{"formula": "TbMnB4", "sg": "Pbam, orthorhombic", "xc": "r2SCAN", "nearest-neighbour spacing d(B–B) [Å]": 1.71, "first-neighbor distance r(Mn–B) [Å]": 2.24, "first-neighbor distance r(Tb–B) [Å]": 2.61}
{"formula": "C8H6ClNO2", "sg": "P212121, orthorhombic", "xc": "r2SCAN+rVV10", "first-neighbor distance r(H–N) [Å]": 1.03, "first-neighbor distance r(C–H) [Å]": 1.08, "first-neighbor distance r(C–O) [Å]": 1.24, "nearest-neighbour spacing d(C–C) [Å]": 1.39, "first-neighbor distance r(C–Cl) [Å]": 1.74}
{"formula": "MgCr2O4", "sg": "Fd-3m", "xc": "r2SCAN+U", "first-neighbor distance r(Mg–O) [Å]": 1.97, "first-neighbor distance r(Cr–O) [Å]": 2.00}
{"formula": "Nb5Pt3", "sg": "Cmmm, orthorhombic", "xc": "r2SCAN", "first-neighbor distance r(Nb–Pt) [Å]": 2.69, "nearest-neighbour spacing d(Nb–Nb) [Å]": 2.81}
{"formula": "Ta2Ni9Ge", "sg": "P4/mmm", "xc": "r2SCAN", "first-neighbor distance r(Ta–Ni) [Å]": 2.52, "first-neighbor distance r(Ni–Ge) [Å]": 2.53, "nearest-neighbour spacing d(Ni–Ni) [Å]": 2.53}
{"formula": "Pb2TcF8", "sg": "C2/m, monoclinic", "xc": "r2SCAN", "first-neighbor distance r(Tc–F) [Å]": 1.92, "first-neighbor distance r(Pb–F) [Å]": 2.36}
{"formula": "Ce3CdAlS7", "sg": "P63", "xc": "r2SCAN", "first-neighbor distance r(Al–S) [Å]": 2.24, "first-neighbor distance r(Cd–S) [Å]": 2.65, "first-neighbor distance r(Ce–S) [Å]": 2.84}
{"formula": "La2AuAs", "sg": "Cmcm", "xc": "r2SCAN+rVV10", "first-neighbor distance r(La–As) [Å]": 2.98, "nearest-neighbour spacing d(Au–Au) [Å]": 3.02}
{"formula": "RbNa2LaBr6", "sg": "R3, rhombohedral", "xc": "r2SCAN+rVV10", "first-neighbor distance r(Na–Br) [Å]": 2.88, "first-neighbor distance r(La–Br) [Å]": 2.95, "first-neighbor distance r(Rb–Br) [Å]": 3.31}
{"formula": "Cs3NpO2Cl4", "sg": "C2/c, monoclinic", "xc": "r2SCAN+U", "first-neighbor distance r(Np–O) [Å]": 1.82, "first-neighbor distance r(Np–Cl) [Å]": 2.78, "first-neighbor distance r(Cs–O) [Å]": 3.09}
{"formula": "La2Ag2Ti3O10", "sg": "I4/mmm, tetragonal", "xc": "r2SCAN", "first-neighbor distance r(Ti–O) [Å]": 1.75, "first-neighbor distance r(Ag–O) [Å]": 2.27, "first-neighbor distance r(La–O) [Å]": 2.54}
{"formula": "Er11In6Si4", "sg": "I4/mmm, tetragonal", "xc": "r2SCAN", "first-neighbor distance r(Er–Si) [Å]": 2.78, "nearest-neighbour spacing d(In–In) [Å]": 2.91, "first-neighbor distance r(Er–In) [Å]": 3.04}
{"formula": "CuZn2", "sg": "C2/m", "xc": "r2SCAN", "nearest-neighbour spacing d(Zn–Zn) [Å]": 2.56, "first-neighbor distance r(Cu–Zn) [Å]": 2.57}
{"formula": "Ca3AlSn2", "sg": "Pnma", "xc": "r2SCAN", "first-neighbor distance r(Al–Sn) [Å]": 2.71, "first-neighbor distance r(Ca–Al) [Å]": 3.10, "first-neighbor distance r(Ca–Sn) [Å]": 3.18}
{"formula": "Rb3NdAc2O6", "sg": "C2/m, monoclinic", "xc": "r2SCAN", "first-neighbor distance r(Nd–O) [Å]": 2.44, "first-neighbor distance r(Ac–O) [Å]": 2.54, "first-neighbor distance r(Rb–O) [Å]": 2.96}
{"formula": "CoPuO4(OH)2", "sg": "P-1, triclinic", "xc": "r2SCAN+U", "first-neighbor distance r(O–H) [Å]": 0.97, "first-neighbor distance r(Pu–O) [Å]": 1.87, "first-neighbor distance r(Co–O) [Å]": 1.89}
{"formula": "K3MnRe2O9", "sg": "P-3m1", "xc": "r2SCAN+U", "first-neighbor distance r(Re–O) [Å]": 1.82, "first-neighbor distance r(Mn–O) [Å]": 2.14, "first-neighbor distance r(K–O) [Å]": 2.76}
{"formula": "BaMn2TiSi2O10", "sg": "P21/m", "xc": "r2SCAN+U", "first-neighbor distance r(Si–O) [Å]": 1.60, "first-neighbor distance r(Ti–O) [Å]": 1.71, "first-neighbor distance r(Mn–O) [Å]": 1.87, "first-neighbor distance r(Ba–O) [Å]": 2.74}
{"formula": "KLiNp2Cl8", "sg": "P-1, triclinic", "xc": "r2SCAN+rVV10", "first-neighbor distance r(Li–Cl) [Å]": 2.53, "first-neighbor distance r(Np–Cl) [Å]": 2.69, "first-neighbor distance r(K–Cl) [Å]": 3.01}
{"formula": "C20H26O16Zn2", "sg": "P-1, triclinic", "xc": "r2SCAN+rVV10", "first-neighbor distance r(H–O) [Å]": 0.97, "first-neighbor distance r(H–C) [Å]": 1.08, "first-neighbor distance r(C–O) [Å]": 1.25, "nearest-neighbour spacing d(C–C) [Å]": 1.39, "first-neighbor distance r(Zn–O) [Å]": 1.95}
{"formula": "SrPtGeSi2", "sg": "I4mm, tetragonal", "xc": "r2SCAN", "first-neighbor distance r(Pt–Si) [Å]": 2.42, "first-neighbor distance r(Pt–Ge) [Å]": 2.55, "first-neighbor distance r(Sr–Ge) [Å]": 3.25}
{"formula": "Ba3ZnRu2O9", "sg": "P-3m1", "xc": "r2SCAN", "first-neighbor distance r(Ru–O) [Å]": 1.91, "first-neighbor distance r(Zn–O) [Å]": 2.11, "first-neighbor distance r(Ba–O) [Å]": 2.84}
{"formula": "Tl3Se2F", "sg": "C2/c, monoclinic", "xc": "r2SCAN+rVV10", "first-neighbor distance r(Tl–F) [Å]": 2.45, "first-neighbor distance r(Tl–Se) [Å]": 2.71}
{"formula": "C16H12BrNO", "sg": "P-1, triclinic", "xc": "r2SCAN+rVV10", "first-neighbor distance r(H–N) [Å]": 1.04, "first-neighbor distance r(C–H) [Å]": 1.08, "first-neighbor distance r(C–O) [Å]": 1.25, "nearest-neighbour spacing d(C–C) [Å]": 1.36, "first-neighbor distance r(C–Br) [Å]": 1.90}
{"formula": "ZrPd5Zn", "sg": "P4/mmm, tetragonal", "xc": "r2SCAN", "first-neighbor distance r(Pd–Zn) [Å]": 2.53, "nearest-neighbour spacing d(Pd–Pd) [Å]": 2.80, "first-neighbor distance r(Zr–Pd) [Å]": 2.80}
{"formula": "Cs3HIBr", "sg": "P21/m", "xc": "r2SCAN+rVV10", "first-neighbor distance r(Cs–H) [Å]": 2.87, "first-neighbor distance r(Cs–Br) [Å]": 3.60, "first-neighbor distance r(Cs–I) [Å]": 3.85}
{"formula": "Mn3Pt", "sg": "I4/mmm, tetragonal", "xc": "r2SCAN", "nearest-neighbour spacing d(Mn–Mn) [Å]": 2.73, "first-neighbor distance r(Mn–Pt) [Å]": 2.73}
{"formula": "RbTlUCl6", "sg": "P-31c", "xc": "r2SCAN+U", "first-neighbor distance r(U–Cl) [Å]": 2.64, "first-neighbor distance r(Tl–Cl) [Å]": 3.20, "first-neighbor distance r(Rb–Cl) [Å]": 3.32}
{"formula": "BiSn4Se7", "sg": "Cm, monoclinic", "xc": "r2SCAN+rVV10", "first-neighbor distance r(Sn–Se) [Å]": 2.67, "first-neighbor distance r(Bi–Se) [Å]": 2.77}
{"formula": "NbAtCl3", "sg": "Immm", "xc": "r2SCAN+rVV10", "first-neighbor distance r(Nb–Cl) [Å]": 2.32, "first-neighbor distance r(Nb–At) [Å]": 2.84}
{"formula": "Y2MnAg", "sg": "P4/mmm", "xc": "r2SCAN", "first-neighbor distance r(Y–Mn) [Å]": 3.12, "first-neighbor distance r(Y–Ag) [Å]": 3.15}
{"formula": "Cm2Ti2O5S2", "sg": "I4/mmm", "xc": "r2SCAN", "first-neighbor distance r(Ti–O) [Å]": 1.79, "closest curium–oxygen separation [Å]": 2.50, "closest curium–sulfur separation [Å]": 2.84}